First-principles data

- InAl$_{3}$Ga$_{2}$N$_{6}$ [Cm]: GGA-PBEsol max. Γ phonon freq. (computed cell) 737.1 cm-1, mixing enthalpy with respect to P31m InGa$_{5}$N$_{6}$ and P31m InAl$_{5}$N$_{6}$ -5.907 meV atom⁻¹
- TiTaS$_{3}$Se [P3m1]: rVV10 E$_{f}$ -1.20 eV atom⁻¹
- AlB$_{3}$N$_{4}$ [P$\bar{4}$m2], biaxially strained by +3.6% in the (001) plane: HSE computed lowest direct bandgap 4.394 eV
- ordered WSi$_{0.5}$Ge$_{0.5}$ [Cmmm]: RPA@r²SCAN E$_{f}$ 0.38 eV atom⁻¹